transition-state theory on HSE06-D3(BJ)//r²SCAN+rVV10 predicts that the etch step (*O)3Si(OH) + HCl(g) → (*O)2SiCl(OH) + *OH (HCl breaking the Si-O back bond) on α-quartz SiO₂(101̄0) with a vicinal silanol density of 7.6 nm⁻² (1.31 nm² supercell) (remark: r2SCAN+rVV10 missed its lab check on barriers) has a base-10 logarithm of the reaction rate in s⁻¹ per unoccupied site, starting from the gaseous reactant at 1 Torr and 25 °C of -29.7, a base-10 logarithm of the reaction rate in s⁻¹ per unoccupied site, starting from the gaseous reactant at 1 Torr and 250 °C of -15.9, a base-10 logarithm of the reaction rate in s⁻¹ per unoccupied site, starting from the gaseous reactant at 1 Torr and 600 °C of -8.5, a log base 10 of the per-second reaction rate constant of the adsorbed species at 25 °C of -26.1, a log base 10 of the per-second reaction rate constant of the adsorbed species at 250 °C of -9.6 and a log base 10 of the per-second reaction rate constant of the adsorbed species at 600 °C of -0.8.

transition-state theory on RPBE//r²SCAN+rVV10 predicts that the etch step SF6(g) → 2 F (each on 1 In) + SF4 (near the surface, with no covalent bond to it) (SF6 breaking its S-F bond) on bare InP(110) (1.47 nm² cell) (remark: not checked against measurements; a spin crossing wasn't calculated) has a log10 of the rate per vacant site in s⁻¹ for barrier crossing from the gas phase, 1 Torr and 25 °C of -8.9, a log10 of the rate per vacant site in s⁻¹ for barrier crossing from the gas phase, 1 Torr and 250 °C of -3.3 and a log10 of the rate per vacant site in s⁻¹ for barrier crossing from the gas phase, 1 Torr and 600 °C of 0.0.

transition-state theory on rev-vdW-DF2//r²SCAN+rVV10 predicts that the etch step (*Si)2(*SiF)SiF + CF3(g) → (*Si)(*SiF)SiF(CF3) + *Si• (CF3• breaking the Si-Si back bond) on Si(100)-2×1 with the dangling bond of every dimer atom saturated by one F (1.18 nm² supercell) (remark: r2SCAN+rVV10 missed its lab check on barriers; a lower path may exist; for an etchant aimed at that atom, though a free one may go elsewhere; semilocal DFT tends to lower or remove radicals' barriers) has a base-10 logarithm of the reaction rate in s⁻¹ per unoccupied site, starting from the gaseous reactant at 1 Torr and 25 °C of -2.5, a base-10 logarithm of the reaction rate in s⁻¹ per unoccupied site, starting from the gaseous reactant at 1 Torr and 250 °C of -0.8, a base-10 logarithm of the reaction rate in s⁻¹ per unoccupied site, starting from the gaseous reactant at 1 Torr and 600 °C of 0.3, a log base 10 of the per-second reaction rate constant of the adsorbed species at 25 °C of 5.5 and a log base 10 of the per-second reaction rate constant of the adsorbed species at 250 °C of 8.1.

transition-state theory on rev-vdW-DF2//r²SCAN+rVV10 gives the etch step F2(g) → F (on a further Si and a further Ge) + F (on a further Si), with the surface's Si-Ge parted (the first reaction of F2 near the Si-Ge dimer bond of (*GeF)(*Si)2SiF) on F-terminated Si₀.₅Ge₀.₅(100)-(2×1) with one F per dimer atom (near the site: one Ge that starts bonded to F at 1.75, Si at 2.40, Si at 2.47 and Ge at 2.44 Å, 1.22 nm² cell) (remark: r2SCAN+rVV10 missed its lab check on barriers; another bond may react more easily; one random arrangement of the alloy) a base-10 logarithm of the reaction rate in s⁻¹ per unoccupied site, starting from the gaseous reactant at 1 Torr and 25 °C of 4.5, a base-10 logarithm of the reaction rate in s⁻¹ per unoccupied site, starting from the gaseous reactant at 1 Torr and 250 °C of 3.7 and a base-10 logarithm of the reaction rate in s⁻¹ per unoccupied site, starting from the gaseous reactant at 1 Torr and 600 °C of 3.4.

transition-state theory on rev-vdW-DF2//r²SCAN+rVV10 gives the etch step (*Ge)SiHCl2 + HF(g) → *GeH + SiHCl2F(g) (HF breaking the last Si-Ge back bond) on Ge(111) with a monolayer of H (one on each outermost Ge atom) (1.25 nm² supercell) (remark: r2SCAN+rVV10 missed its lab check on barriers) a base-10 logarithm of the reaction rate in s⁻¹ per unoccupied site, starting from the gaseous reactant at 1 Torr and 25 °C of -16.8, a base-10 logarithm of the reaction rate in s⁻¹ per unoccupied site, starting from the gaseous reactant at 1 Torr and 250 °C of -8.4, a base-10 logarithm of the reaction rate in s⁻¹ per unoccupied site, starting from the gaseous reactant at 1 Torr and 600 °C of -3.9, a log base 10 of the per-second reaction rate constant of the adsorbed species at 25 °C of -10.7 and a log base 10 of the per-second reaction rate constant of the adsorbed species at 250 °C of -1.2.

transition-state theory on ωB97M-V//r²SCAN+rVV10 gives the ligand transfer F* + SiCl4 → Cl* + SiFCl3, which hands Cl to a top Ga atom (originally bonded to 5 F) on amorphous GaF₃ (surface unit cell of 1.39 nm²) (remark: r2SCAN+rVV10 missed its lab check on barriers; one site of one small amorphous model) a log10 of the rate per vacant site in s⁻¹ for barrier crossing from the gas phase, 1 Torr and 150 °C of 1.0, a log10 of the rate per vacant site in s⁻¹ for barrier crossing from the gas phase, 1 Torr and 250 °C of 0.9, a log10 of the rate per vacant site in s⁻¹ for barrier crossing from the gas phase, 1 Torr and 350 °C of 0.9, a log10 of the kinetic constant in s⁻¹ for the adsorbed molecule passing over the barrier at 150 °C of 6.3, a log10 of the kinetic constant in s⁻¹ for the adsorbed molecule passing over the barrier at 250 °C of 7.3 and a log10 of the kinetic constant in s⁻¹ for the adsorbed molecule passing over the barrier at 350 °C of 7.9.

transition-state theory on RPBE//r²SCAN+rVV10 gives the reaction H2O → OH* + H* (dissociative adsorption) on bare GaAs(110) (1.35 nm² cell) (remark: r2SCAN+rVV10 missed its lab check on barriers) a log₁₀ of the rate of crossing the barrier from the gas, per free site, in s⁻¹, at p = 1 Torr and T = 100 °C of -10.0, a log₁₀ of the rate of crossing the barrier from the gas, per free site, in s⁻¹, at p = 1 Torr and T = 200 °C of -7.4, a log₁₀ of the rate of crossing the barrier from the gas, per free site, in s⁻¹, at p = 1 Torr and T = 300 °C of -5.7, a log₁₀ of the rate of crossing the barrier from the gas, per free site, in s⁻¹, at p = 1 Torr and T = 400 °C of -4.5, a log10[k(100 °C)/s⁻¹], starting from the adsorbed state of -4.0 and a log10[k(200 °C)/s⁻¹], starting from the adsorbed state of -0.5.

transition-state theory on HSE06-D3(BJ)//r²SCAN+rVV10 with a CCSD(T) cluster correction predicts that the reaction N-H* + BMe3 → N-BMe2* + CH4 (first ligand exchange) on NH₂/NH-terminated β-Si₃N₄(0001) (6.0 and 6.0 nm⁻², respectively) (1.50 nm² surface cell) (remark: r2SCAN+rVV10 missed its lab check on barriers) has a base-10 logarithm of the forward reaction rate (s⁻¹ per vacant site) for the gaseous reactant at 1 Torr and 100 °C of -10.7, a base-10 logarithm of the forward reaction rate (s⁻¹ per vacant site) for the gaseous reactant at 1 Torr and 200 °C of -8.6, a base-10 logarithm of the forward reaction rate (s⁻¹ per vacant site) for the gaseous reactant at 1 Torr and 300 °C of -7.2, a base-10 logarithm of the forward reaction rate (s⁻¹ per vacant site) for the gaseous reactant at 1 Torr and 400 °C of -6.2, a base-10 log of the elementary-step rate constant, in s⁻¹, from the adsorbed initial state at 100 °C of -8.4 and a base-10 log of the elementary-step rate constant, in s⁻¹, from the adsorbed initial state at 200 °C of -3.8.

transition-state theory on RPBE//r²SCAN+rVV10 predicts that the ligand transfer F* + SiBr4 → Br* + SiFBr3, which hands Br to a top Al atom (originally bonded to 2 O and 2 F) on fluorinated α-Al2O3(0001), with 10.2 F per nm² (1.37 nm² cell) (remark: r2SCAN+rVV10 missed its lab check on barriers; the starting site has a lower form) has a log10 of the rate per vacant site in s⁻¹ for barrier crossing from the gas phase, 1 Torr and 150 °C of -16.7, a log10 of the rate per vacant site in s⁻¹ for barrier crossing from the gas phase, 1 Torr and 250 °C of -13.5 and a log10 of the rate per vacant site in s⁻¹ for barrier crossing from the gas phase, 1 Torr and 350 °C of -11.3.

transition-state theory on r²SCAN+rVV10 gives the reaction O-Zr(OtBu)3* + H2O → O-Zr(OH)(OtBu)2* + tBuOH (co-reactant's ligand exchange; following O-H* + Zr(OtBu)4 → O-Zr(OtBu)3* + tBuOH; the grafted Zr is bonded to two O of the surface) on monoclinic ZrO₂(1̄11) bearing 4.5 bridging OH per nm² (hydroxylated) (1.33 nm² surface cell) (remark: this method missed its lab check on barriers; a higher saddle may lie on the way; the barrier may be largely the molecule's release from another site) a base-10 logarithm of the forward reaction rate (s⁻¹ per vacant site) for the gaseous reactant at 1 Torr and 300 °C of 3.5, a base-10 logarithm of the forward reaction rate (s⁻¹ per vacant site) for the gaseous reactant at 1 Torr and 400 °C of 3.2, a base-10 log of the elementary-step rate constant, in s⁻¹, from the adsorbed initial state at 100 °C of -0.2, a base-10 log of the elementary-step rate constant, in s⁻¹, from the adsorbed initial state at 200 °C of 2.5, a base-10 log of the elementary-step rate constant, in s⁻¹, from the adsorbed initial state at 300 °C of 4.3 and a base-10 log of the elementary-step rate constant, in s⁻¹, from the adsorbed initial state at 400 °C of 5.6.

transition-state theory on HSE06-D3(BJ)//r²SCAN+rVV10 gives the etch step (*C)2CH2 + H(g) → (*C)CH3 + *C• (H• breaking the C-C back bond; once the site has reacted with 1 H2) on H-terminated diamond(100)-(2×1) with one H per dimer atom (surface unit cell of 1.01 nm²) (remark: this method missed its lab check on barriers; semilocal DFT tends to lower or remove radicals' barriers) a log10 of the rate per vacant site in s⁻¹ for barrier crossing from the gas phase, 1 Torr and 25 °C of -21.4, a log10 of the rate per vacant site in s⁻¹ for barrier crossing from the gas phase, 1 Torr and 250 °C of -10.1 and a log10 of the rate per vacant site in s⁻¹ for barrier crossing from the gas phase, 1 Torr and 600 °C of -4.1.

transition-state theory on r²SCAN+rVV10 predicts that the reaction NH3(g) + C2H5* → NH2* + C2H6(g) (exchange with a surface group; the molecule's H atom bonds to the surface group's C atom, and the rest of the molecule stays on the surface) at a surface In atom on otherwise uncovered (101̄0) surface of InN (N-H at a neighbouring site, 1.61 nm² periodic surface cell) (remark: not checked against measurements; the barrier may be largely the molecule's release from another site) has a log₁₀ of the rate of crossing the barrier from the gas, per free site, in s⁻¹, at p = 1 Torr and T = 400 °C of 1.9, a log₁₀ of the rate of crossing the barrier from the gas, per free site, in s⁻¹, at p = 1 Torr and T = 550 °C of 1.9, a log₁₀ of the rate of crossing the barrier from the gas, per free site, in s⁻¹, at p = 1 Torr and T = 700 °C of 2.0, a log10[k(400 °C)/s⁻¹], starting from the adsorbed state of 2.0, a log10[k(550 °C)/s⁻¹], starting from the adsorbed state of 4.0 and a log10[k(700 °C)/s⁻¹], starting from the adsorbed state of 5.4.